Calculated properties

When Ta replacing Hf near the interface of an amorphous HfO2 layer on amorphous SiO2 (0.1 Å from interface 2 in a-HfO2, coordinated by 7 O) is calculated with HISS (remark: one site in one model; a metastable level in HSE06; the glass itself may hold the carrier; includes a wider rearrangement of the stack; not converged with the cell's size; the same calculation in HSE06 missed its lab check), the E_t − E_v (-1/-2), a-HfO2 is 5.37 eV.

When an O vacancy with added H near the interface of amorphous HfO2 on amorphous Al2O3 (0.1 Å into the amorphous Al2O3 from interface 1) is calculated with HSE (remark: one site in one model; the glass itself may hold the carrier; this method missed its lab check), the E_t − E_v (+1/-1), a-HfO2 is 5.04 eV.